DFT results

* molybdenum monophosphide (MoP) (space group P-6m2, #187), Pd dissolved, chemical potentials bounded by the elemental phases or spontaneous vacancy formation, competing compounds not considered: RPBE on r2SCAN geometries (remark: the same calculation in r2SCAN missed its lab check) equilibrium activation energy Q for diffusion via P vacancies in the Mo-rich limit, measured from its lowest-energy site 3.18 eV, Q (V_P mechanism, equilibrium, P-rich, from the most stable site) 6.94 eV